Computed values

## orthorhombic yttrium tantalum nitride YTa2N4 (Cmcm)
r²SCAN results
remark: metallic, and in good metals electrons carry most of the heat
electronic thermal conductivity by Wiedemann Franz at 300 K (PBEsol): 6.0 W/(m K)
bulk over shear modulus: 1.63
longitudinal sound speed: 6.88 km/s
transverse sound speed: 4.00 km/s
mean sound speed: 4.44 km/s
Debye temperature: 582 K
minimum lattice thermal conductivity: 1.6 W/(m K)

## tetragonal niobium antimonide Nb5Sb4 (I4/m)
r²SCAN results
remark: metallic, and in good metals electrons carry most of the heat
electronic thermal conductivity by Wiedemann Franz at 300 K: 14 W/(m K)
bulk over shear modulus: 1.97
longitudinal sound speed: 4.54 km/s
transverse sound speed: 2.50 km/s
mean sound speed: 2.78 km/s
Debye temperature: 298 K
minimum lattice thermal conductivity: 0.69 W/(m K)

## orthorhombic zirconium silicide ZrSi2 (Pnma)
r²SCAN results
remark: metallic, and in good metals electrons carry most of the heat
electronic thermal conductivity by Wiedemann Franz at 300 K: 26 W/(m K)
bulk over shear modulus: 1.33
longitudinal sound speed: 7.03 km/s
transverse sound speed: 4.31 km/s
mean sound speed: 4.75 km/s
Debye temperature: 550 K
minimum lattice thermal conductivity: 1.3 W/(m K)
experiment: ZrSi2 (Cmcm): Debye temperature = 678 K

## tetragonal scandium hafnium zinc nitride Sc2HfZnN (P4/mmm)
r²SCAN results
remark: metallic, and in good metals electrons carry most of the heat
electronic thermal conductivity by Wiedemann Franz at 300 K (PBEsol): 30 W/(m K)
bulk over shear modulus: 1.30
longitudinal sound speed: 6.18 km/s
transverse sound speed: 3.81 km/s
mean sound speed: 4.20 km/s
Debye temperature: 490 K
minimum lattice thermal conductivity: 1.2 W/(m K)

## CoNiSi4 (R-3m)
r²SCAN results
remark: metallic, and in good metals electrons carry most of the heat
electronic thermal conductivity by Wiedemann Franz at 300 K: 110 W/(m K)
bulk over shear modulus: 2.15
longitudinal sound speed: 7.79 km/s
transverse sound speed: 4.17 km/s
mean sound speed: 4.66 km/s
Debye temperature: 596 K
minimum lattice thermal conductivity: 1.7 W/(m K)

## monoclinic samarium aluminum germanide Sm2AlGe6 (C2/m)
r²SCAN results
remark: metallic, and in good metals electrons carry most of the heat
electronic thermal conductivity by Wiedemann Franz at 300 K: 17 W/(m K)
bulk over shear modulus: 1.78
longitudinal sound speed: 4.58 km/s
transverse sound speed: 2.59 km/s
mean sound speed: 2.89 km/s
Debye temperature: 313 K
minimum lattice thermal conductivity: 0.72 W/(m K)

## tetragonal La-Zn-In-Al compound La2Zn3InAl4 (P-4m2)
r²SCAN results
remark: metallic, and in good metals electrons carry most of the heat
electronic thermal conductivity by Wiedemann Franz at 300 K: 40 W/(m K)
bulk over shear modulus: 1.46
longitudinal sound speed: 5.07 km/s
transverse sound speed: 3.03 km/s
mean sound speed: 3.36 km/s
Debye temperature: 364 K
minimum lattice thermal conductivity: 0.82 W/(m K)

## tetragonal V-Pd-Cu compound V3PdCu (I4mm)
r²SCAN results
remark: metallic, and in good metals electrons carry most of the heat
electronic thermal conductivity by Wiedemann Franz at 300 K: 19 W/(m K)
bulk over shear modulus: 2.83
longitudinal sound speed: 5.42 km/s
transverse sound speed: 2.66 km/s
mean sound speed: 2.98 km/s
Debye temperature: 374 K
minimum lattice thermal conductivity: 1.1 W/(m K)

## orthorhombic scandium aluminum silicide Sc2AlSi2 (Immm)
r²SCAN results
remark: metallic, and in good metals electrons carry most of the heat
electronic thermal conductivity by Wiedemann Franz at 300 K: 38 W/(m K)
bulk over shear modulus: 1.49
longitudinal sound speed: 7.83 km/s
transverse sound speed: 4.66 km/s
mean sound speed: 5.16 km/s
Debye temperature: 592 K
minimum lattice thermal conductivity: 1.4 W/(m K)

## cubic Sr-Au-Al compound SrAuAl (P2_13)
r²SCAN results
remark: metallic, and in good metals electrons carry most of the heat
electronic thermal conductivity by Wiedemann Franz at 300 K: 23 W/(m K)
bulk over shear modulus: 3.18
longitudinal sound speed: 3.47 km/s
transverse sound speed: 1.63 km/s
mean sound speed: 1.84 km/s
Debye temperature: 183 K
minimum lattice thermal conductivity: 0.42 W/(m K)

## Sc4NS3 (Cmmm)
r²SCAN results
remark: metallic, and in good metals electrons carry most of the heat
electronic thermal conductivity by Wiedemann Franz at 300 K: 20 W/(m K)
bulk over shear modulus: 1.45
longitudinal sound speed: 7.83 km/s
transverse sound speed: 4.70 km/s
mean sound speed: 5.20 km/s
Debye temperature: 612 K
minimum lattice thermal conductivity: 1.5 W/(m K)

## tetragonal Mn-Au compound Mn2Au (I4/mmm)
r²SCAN results
remark: metallic, and in good metals electrons carry most of the heat
electronic thermal conductivity by Wiedemann Franz at 300 K (PBEsol): 43 W/(m K)
bulk over shear modulus: 2.04
longitudinal sound speed: 4.13 km/s
transverse sound speed: 2.25 km/s
mean sound speed: 2.51 km/s
Debye temperature: 299 K
minimum lattice thermal conductivity: 0.77 W/(m K)

## cubic Hf-Ir-Zn compound HfIr2Zn (Fm-3m)
r²SCAN results
remark: metallic, and in good metals electrons carry most of the heat
electronic thermal conductivity by Wiedemann Franz at 300 K: 85 W/(m K)
bulk over shear modulus: 2.34
longitudinal sound speed: 4.63 km/s
transverse sound speed: 2.42 km/s
mean sound speed: 2.70 km/s
Debye temperature: 324 K
minimum lattice thermal conductivity: 0.85 W/(m K)

## orthorhombic Ti-Nb-Sn compound Ti2NbSn (Cmcm)
r²SCAN results
remark: metallic, and in good metals electrons carry most of the heat
electronic thermal conductivity by Wiedemann Franz at 300 K: 11 W/(m K)
bulk over shear modulus: 2.25
longitudinal sound speed: 5.55 km/s
transverse sound speed: 2.93 km/s
mean sound speed: 3.27 km/s
Debye temperature: 372 K
minimum lattice thermal conductivity: 0.92 W/(m K)

## orthorhombic Sc-Ni-Zn compound ScNiZn (Cmcm)
r²SCAN results
remark: metallic, and in good metals electrons carry most of the heat
electronic thermal conductivity by Wiedemann Franz at 300 K: 43 W/(m K)
bulk over shear modulus: 2.21
longitudinal sound speed: 5.49 km/s
transverse sound speed: 2.92 km/s
mean sound speed: 3.26 km/s
Debye temperature: 392 K
minimum lattice thermal conductivity: 1.0 W/(m K)

## tetragonal Pd-Ag-Al compound Pd2AgAl (P4/mmm)
r²SCAN results
remark: metallic, and in good metals electrons carry most of the heat
electronic thermal conductivity by Wiedemann Franz at 300 K: 160 W/(m K)
bulk over shear modulus: 2.83
longitudinal sound speed: 4.75 km/s
transverse sound speed: 2.33 km/s
mean sound speed: 2.61 km/s
Debye temperature: 315 K
minimum lattice thermal conductivity: 0.86 W/(m K)

## HfRuP (P-62m)
r²SCAN results
remark: metallic, and in good metals electrons carry most of the heat
electronic thermal conductivity by Wiedemann Franz at 300 K: 3.9 W/(m K)
bulk over shear modulus: 2.35
longitudinal sound speed: 5.65 km/s
transverse sound speed: 2.94 km/s
mean sound speed: 3.29 km/s
Debye temperature: 399 K
minimum lattice thermal conductivity: 1.1 W/(m K)

## NiPtCu6 (P4/mmm)
r²SCAN results
remark: metallic, and in good metals electrons carry most of the heat
electronic thermal conductivity by Wiedemann Franz at 300 K: 210 W/(m K)
bulk over shear modulus: 3.21
longitudinal sound speed: 4.83 km/s
transverse sound speed: 2.27 km/s
mean sound speed: 2.55 km/s
Debye temperature: 333 K
minimum lattice thermal conductivity: 1.0 W/(m K)

## tetragonal Y-Mg-Ag compound Y5MgAg4 (P4/mmm)
r²SCAN results
remark: metallic, and in good metals electrons carry most of the heat
electronic thermal conductivity by Wiedemann Franz at 300 K: 25 W/(m K)
bulk over shear modulus: 2.32
longitudinal sound speed: 4.03 km/s
transverse sound speed: 2.11 km/s
mean sound speed: 2.36 km/s
Debye temperature: 241 K
minimum lattice thermal conductivity: 0.54 W/(m K)

## tetragonal lanthanum osmium aluminum boride LaOs2Al2B (P4/mmm)
r²SCAN results
remark: metallic, and in good metals electrons carry most of the heat
electronic thermal conductivity by Wiedemann Franz at 300 K (PBEsol): 23 W/(m K)
bulk over shear modulus: 1.44
longitudinal sound speed: 5.60 km/s
transverse sound speed: 3.36 km/s
mean sound speed: 3.72 km/s
Debye temperature: 432 K
minimum lattice thermal conductivity: 1.0 W/(m K)

## trigonal yttrium hafnium arsenide Y2HfAs3 (P-3m1)
r²SCAN results
remark: metallic, and in good metals electrons carry most of the heat
electronic thermal conductivity by Wiedemann Franz at 300 K: 28 W/(m K)
bulk over shear modulus: 1.48
longitudinal sound speed: 5.12 km/s
transverse sound speed: 3.05 km/s
mean sound speed: 3.38 km/s
Debye temperature: 355 K
minimum lattice thermal conductivity: 0.78 W/(m K)

## tetragonal Y-Ru-In compound Y4Ru3In (P4/mmm)
r²SCAN results
remark: metallic, and in good metals electrons carry most of the heat
electronic thermal conductivity by Wiedemann Franz at 300 K: 49 W/(m K)
bulk over shear modulus: 2.43
longitudinal sound speed: 4.57 km/s
transverse sound speed: 2.36 km/s
mean sound speed: 2.64 km/s
Debye temperature: 284 K
minimum lattice thermal conductivity: 0.67 W/(m K)

## trigonal strontium aluminum silicide SrAlSi2 (P-3m1)
r²SCAN results
remark: metallic, and in good metals electrons carry most of the heat
electronic thermal conductivity by Wiedemann Franz at 300 K: 12 W/(m K)
bulk over shear modulus: 1.52
longitudinal sound speed: 6.01 km/s
transverse sound speed: 3.56 km/s
mean sound speed: 3.94 km/s
Debye temperature: 413 K
minimum lattice thermal conductivity: 0.90 W/(m K)

## hexagonal La-Ir-Cu compound LaIr3Cu2 (P6/mmm)
r²SCAN results
remark: metallic, and in good metals electrons carry most of the heat
electronic thermal conductivity by Wiedemann Franz at 300 K: 17 W/(m K)
bulk over shear modulus: 2.44
longitudinal sound speed: 4.62 km/s
transverse sound speed: 2.38 km/s
mean sound speed: 2.66 km/s
Debye temperature: 310 K
minimum lattice thermal conductivity: 0.80 W/(m K)

## monoclinic ordered Hf2.5Zr0.5C2 (C2/m)
r²SCAN results
remark: metallic, and in good metals electrons carry most of the heat
electronic thermal conductivity by Wiedemann Franz at 300 K: 8.5 W/(m K)
bulk over shear modulus: 1.79
longitudinal sound speed: 5.21 km/s
transverse sound speed: 2.95 km/s
mean sound speed: 3.28 km/s
Debye temperature: 396 K
minimum lattice thermal conductivity: 1.0 W/(m K)

## rhombohedral cobalt nickel silicide Co3NiSi4 (R3)
r²SCAN results
remark: metallic, and in good metals electrons carry most of the heat
electronic thermal conductivity by Wiedemann Franz at 300 K: 26 W/(m K)
bulk over shear modulus: 2.00
longitudinal sound speed: 7.65 km/s
transverse sound speed: 4.19 km/s
mean sound speed: 4.67 km/s
Debye temperature: 633 K
minimum lattice thermal conductivity: 1.8 W/(m K)

## Sc2WB6 (P6/mmm)
r²SCAN results
remark: metallic, and in good metals electrons carry most of the heat
electronic thermal conductivity by Wiedemann Franz at 300 K: 57 W/(m K)
bulk over shear modulus: 1.01
longitudinal sound speed: 9.19 km/s
transverse sound speed: 6.00 km/s
mean sound speed: 6.58 km/s
Debye temperature: 932 K
minimum lattice thermal conductivity: 2.7 W/(m K)

## orthorhombic cobalt gallium germanide Co3Ga2Ge (Cmmm)
r²SCAN results
remark: metallic, and in good metals electrons carry most of the heat
electronic thermal conductivity by Wiedemann Franz at 300 K (PBEsol): 67 W/(m K)
bulk over shear modulus: 2.35
longitudinal sound speed: 5.63 km/s
transverse sound speed: 2.93 km/s
mean sound speed: 3.28 km/s
Debye temperature: 430 K
minimum lattice thermal conductivity: 1.2 W/(m K)

## tetragonal Ca-La compound CaLa (P4/nmm)
r²SCAN results
remark: metallic, and in good metals electrons carry most of the heat
electronic thermal conductivity by Wiedemann Franz at 300 K (PBEsol): 13 W/(m K)
bulk over shear modulus: 1.61
longitudinal sound speed: 3.19 km/s
transverse sound speed: 1.86 km/s
mean sound speed: 2.06 km/s
Debye temperature: 178 K
minimum lattice thermal conductivity: 0.32 W/(m K)

## Al8Si (I4/mmm)
r²SCAN results
remark: metallic, and in good metals electrons carry most of the heat
electronic thermal conductivity by Wiedemann Franz at 300 K: 170 W/(m K)
bulk over shear modulus: 2.49
longitudinal sound speed: 7.06 km/s
transverse sound speed: 3.61 km/s
mean sound speed: 4.05 km/s
Debye temperature: 482 K
minimum lattice thermal conductivity: 1.3 W/(m K)

## tetragonal tantalum niobium selenide TaNbSe (P4/nmm)
r2SCAN+rVV10 results
remark: metallic, and in good metals electrons carry most of the heat
electronic thermal conductivity by Wiedemann Franz at 300 K (r2SCAN): 8.3 W/(m K)
bulk over shear modulus: 1.60
longitudinal sound speed: 3.88 km/s
transverse sound speed: 2.27 km/s
mean sound speed: 2.51 km/s
Debye temperature: 281 K
minimum lattice thermal conductivity: 0.66 W/(m K)

## hexagonal Ca-Ga compound CaGa2 (P6_3/mmc)
r²SCAN results
remark: metallic, and in good metals electrons carry most of the heat
electronic thermal conductivity by Wiedemann Franz at 300 K: 23 W/(m K)
bulk over shear modulus: 1.15
longitudinal sound speed: 5.03 km/s
transverse sound speed: 3.19 km/s
mean sound speed: 3.51 km/s
Debye temperature: 379 K
minimum lattice thermal conductivity: 0.83 W/(m K)